Computed values

With DFT-r2SCAN, we obtain for Y2Mn2Ga2B (C2/m) a volume of 16.6 Å³/atom.
Calculations on MnRe5Cd2Ge4 (Cmmm) with MACE-MPA-0 (machine-learned potential) (remark: not the ground state) yield a volume of 18.0 Å³/atom.
Calculations on Cu8P (I4/mmm) with DFT-r2SCAN yield a volume of 11.6 Å³/atom.
Calculations on BaBi2F12 (P-1) with r²SCAN+D3(BJ) yield a volume of 14.6 Å³/atom.
With DFT-PBEsol, we obtain for InSb2O4Cl (P4/mmm) a volume of 14.8 Å³/atom.
With DFT-r2SCAN, we obtain for Rb2CuAgHfTe4 (C222) a volume of 33.7 Å³/atom.
With DFT-PBEsol, we obtain for LaGa3Al (I4mm) a volume of 20.2 Å³/atom.
Calculations on Sr2Cu3Al6 (P-62m) with DFT-PBEsol yield a volume of 19.5 Å³/atom.
With PET-OMat-S (machine-learned potential), we obtain for Au6In2Sn (C2/m) a volume of 20.3 Å³/atom.
Calculations on CsPbTlCl6 (P312) with DFT-r2SCAN yield a volume of 37.9 Å³/atom.
With PET-OMat-S (machine-learned potential), we obtain for rock-salt neptunium monotelluride a volume of 30.2 Å³/atom.
Calculations on InLaSe3 (P21/m) with DFT-PBEsol yield a volume of 28.5 Å³/atom.
Calculations on Ni5In2Sn (Cmmm) with DFT-PBEsol yield a volume of 13.8 Å³/atom.
With PET-MAD-S 1.6 (machine-learned potential), we obtain for SrLaSi3 (Cmcm) a volume of 23.7 Å³/atom.
With MACE-MPA-0 (machine-learned potential), we obtain for TiCu9 (C2/m) a volume of 12.5 Å³/atom.
With r²SCAN+rVV10, we obtain for V3Mo (Immm) a volume of 13.7 Å³/atom.